1. bare (100) face of TiN, reaction [C4H9S]* + GaMe3 → Me* + [C4H9S]GaMe2 (GaMe3 = trimethylgallium) at a full inhibitor layer of butanethiol (bound by BuSH → C4H9S* + ½ H2; 5.6 per nm²), slab cell with a surface area of 1.78 nm²: r2SCAN+rVV10 (remark: not checked against measurements; from a constrained structure, not a true saddle; the products lie above the transition state; the reference layer relaxed to a lower form; the top may be a constrained point on the way into the layer) transition-state energy (relative to the separated reactants) 1.52 eV
2. bare Ru(0001) slab, reaction TiCl4 → TiCl3* + Cl* at a full inhibitor layer of (dimethylamino)trimethylsilane (bound by SiMe3(NMe2) → SiC5H14N* + ½ H2; 1.9 per nm²), 10 Pa gas pressure, 1.57 nm² cell: transition-state theory on optB88-vdW//r2SCAN+rVV10 (remark: not checked against measurements; a higher saddle may lie on the way; from a constrained structure, not a true saddle; may include the layer's own decomposition; the adsorbed precursor is ionized, so this holds only at about one per cell; the inhibitors move aside, over an unknown barrier; the rate leaves out the wait in a deeper state, so may be far too fast; the top may be a constrained point on the way into the layer; with estimated vibrations) Arrhenius activation energy of the reaction from the adsorbed state (250 °C) 0.48 eV
3. bare W(110) slab, reaction HfCp(NMe2)3 → Hf(C5H5)(NMe2)2* + NMe2* (HfCp(NMe2)3 = (cyclopentadienyl)tris(dimethylamido)hafnium) at a full inhibitor layer of 1-octanethiol (bound by OctSH → C8H17S* + ½ H2; 6.1 per nm²), less one molecule per cell,, slab cell with a surface area of 1.48 nm²: optB88-vdW//r2SCAN+rVV10 (remark: not checked against measurements; from a constrained structure, not a true saddle; the inhibitors move aside, over an unknown barrier) transition-state energy (relative to the separated reactants) 8.84 eV, activation barrier (from the adsorbed state) 9.65 eV, shift of the transition-state energy by the inhibitor (inhibited less uninhibited surface, each at its best site) 11.08 eV
4. amorphous SiO2 with 4.1 OH per nm², reaction O-[C3H9Si]* + Ir(MeCp)(chd) → O-Ir(chd)* + [C3H9Si]MeCp (Ir(MeCp)(chd) = (1,3-cyclohexadiene)(methylcyclopentadienyl)iridium) at a full inhibitor layer of (dimethylamino)trimethylsilane (bound by SiMe3(NMe2) + H* → SiC3H9* + C2H7N; 2.8 per nm²), less one molecule per cell,, 1.45 nm² cell, gas at 10 Pa: transition-state theory on HSE06-D3(BJ)//r2SCAN+rVV10 (remark: not checked against measurements; from a constrained structure, not a true saddle; one patch of a glass that a learned potential made; the slab has a lower form; with estimated vibrations) log10 of the rate constant of the reaction from the adsorbed state in s⁻¹ (250 °C) -22.0
5. bare Mo(110) slab, reaction MoO2Cl2 → MoO2Cl* + Cl* at a full inhibitor layer of benzoic acid (bound by PhCOOH → C7H5O2* + ½ H2; 2.0 per nm²), less one molecule per cell,, 10 Pa gas pressure, 1.54 nm² cell: transition-state theory on optB88-vdW//r2SCAN+rVV10 (remark: not checked against measurements; with estimated vibrations) log10 of the forward rate per site in s⁻¹, ignoring the reverse reaction (400 °C) 4.2
6. amorphous Si₃N₄ with 4.3 × 10¹⁴ F/cm² and 4.3 × 10¹⁴ NH/cm², reaction Mo(PhEt)2 → Mo(PhEt)* + PhEt (Mo(PhEt)2 = bis(ethylbenzene)molybdenum), slab cell with a surface area of 1.16 nm²: HSE06-D3(BJ)//r2SCAN+rVV10 (remark: not checked against measurements; a structure isn't fully relaxed; its edge-sharing tetrahedra may be unusually reactive; one patch of a glass that a learned potential made; the slab has a lower form) reaction energy (from the separated reactants to the separated products) 1.01 eV
7. amorphous HfO₂ with 6.7 OH/nm², reaction O-H* + HfCpCl3 → O-HfCl3* + CpH (HfCpCl3 = trichloro(cyclopentadienyl)hafnium) at a full inhibitor layer of aniline (bound by aniline + OH* → C6H6N* + H2O; 4.2 per nm²), less one molecule per cell,, 10 Pa gas pressure, 1.19 nm² cell: transition-state theory on HSE06-D3(BJ)//r2SCAN+rVV10 (remark: not checked against measurements; one patch of a glass that a learned potential made; with estimated vibrations) log10 of the rate constant of the reaction from the adsorbed state in s⁻¹ (250 °C) -1.4
8. bare Cu(111) slab, reaction Ru(EtCp)2 → C14H17Ru* + H* (by C-H scission; Ru(EtCp)2 = bis(ethylcyclopentadienyl)ruthenium) at a full inhibitor layer of 1,3-diisopropylimidazol-2-ylidene (bound by IiPr → IiPr*; 1.3 per nm²), 10 Pa gas pressure, 1.48 nm² cell: transition-state theory on optB88-vdW//r2SCAN+rVV10 (remark: not checked against measurements; assumes that the H is carried off; with estimated vibrations) log10 of the net rate per site in s⁻¹, ignoring competing reactions (150 °C) -15.8, log10 of the net rate per site in s⁻¹, ignoring competing reactions (250 °C) -12.9, log10 of the net rate per site in s⁻¹, ignoring competing reactions (350 °C) -10.9